Simulation summary

With r2SCAN+U, we obtain for Mg₂VWO₆ (space group P1, #1) a density of 5.95 g/cm³ and a signed distance to the hull of all other phases (positive above) of 60 meV atom⁻¹.
With SCAN, we obtain for IrMo₂O₆ (space group P4₂/mnm, #136) a density of 8.13 g/cm³ and a DOS at EF of 0.22 per eV per atom.
Calculations on Mn₂PtO₆ (space group Pbcn, #60) with r2SCAN+U yield a density of 7.67 g/cm³ and a signed distance to the hull of all other phases (positive above) of 22 meV atom⁻¹.
Calculations on potassium ferrate(V) (space group Pnma, #62) with r2SCAN+U yield a density of 2.93 g/cm³ and a signed distance to the hull of all other phases (positive above) of 3 meV atom⁻¹.
Calculations on BaBO₃ (space group Pnma, #62) with r2SCAN yield a density of 4.11 g/cm³, a signed distance to the hull of all other phases (positive above) of 122 meV atom⁻¹ and an energy of cohesion of 5.91 eV per atom.
With r2SCAN+rVV10, we obtain for K₄Sr₁₂Sn₇Bi₁₂ (space group P-43n, #218) a density of 5.58 g/cm³, a signed distance to the hull of all other phases (positive above) of 109 meV atom⁻¹ and an energy of cohesion of 3.03 eV per atom.
With r2SCAN, we obtain for Fe₃Ga₂ (space group R-3m, #166) a density of 7.44 g/cm³, a signed distance to the hull of all other phases (positive above) of 64 meV atom⁻¹, an energy of cohesion of 3.99 eV per atom and a DOS at EF of 0.48 per eV per atom.
Calculations on KNaEuNbO5 (space group P4/nmm) with r2SCAN yield a density of 4.86 g/cm³, a signed distance to the hull of all other phases (positive above) of -18 meV atom⁻¹ and an energy of cohesion of 5.51 eV per atom.